AlN, Be–S complex (Be_Al–S_N), charge +1, spin 1/2, about Cs symmetry, nucleus: N with 4 Al at 1.89 Å, 2.89 Å from the atom with the most spin
functional: r2SCAN on HSE06 geometries
quadrupole coupling eQVzz/h of ¹⁴N: 0.20 MHz
net spin on the atom (in its Voronoi cell): 0.043 electrons